Simulation summary

When Zn<sub>3</sub>BeO<sub>4</sub> (space group I-42m) is calculated with r2SCAN, the wavenumber of the most intense Raman band is 612 cm^-1, the % of total integrated Raman intensity in the dominant peak is 43, the scattering efficiency per unit path length and solid angle of the strongest Raman peak is 49 ×10⁻⁹ per cm per sr, the Raman efficiency summed over all modes is 120 ×10⁻⁹ per cm per sr and the mean optical dielectric constant is 3.89.
We ran r2SCAN+rVV10 and r2SCAN on ZnGaAlTeSe<sub>3</sub> (space group P1) and found that its wavenumber of the most intense Raman band is 134 cm^-1, its % of total integrated Raman intensity in the dominant peak is 47, its scattering efficiency per unit path length and solid angle of the strongest Raman peak is 2700 ×10⁻⁹ per cm per sr, its Raman efficiency summed over all modes is 5600 ×10⁻⁹ per cm per sr and its mean optical dielectric constant is 6.73.
When Cs3B6H12S4Br (space group P63mc) is calculated with r2SCAN, the wavenumber of the most intense Raman band is 2482 cm^-1, the % of total integrated Raman intensity in the dominant peak is 24, the scattering efficiency per unit path length and solid angle of the strongest Raman peak is 150 ×10⁻⁹ per cm per sr, the Raman efficiency summed over all modes is 650 ×10⁻⁹ per cm per sr and the mean optical dielectric constant is 2.94.
We ran r2SCAN on Ba<sub>5</sub>Ta<sub>4</sub>O<sub>15</sub> (space group P-3m1) and found that its wavenumber of the most intense Raman band is 764 cm^-1, its % of total integrated Raman intensity in the dominant peak is 42, its scattering efficiency per unit path length and solid angle of the strongest Raman peak is 370 ×10⁻⁹ per cm per sr, its Raman efficiency summed over all modes is 880 ×10⁻⁹ per cm per sr and its mean optical dielectric constant is 4.39.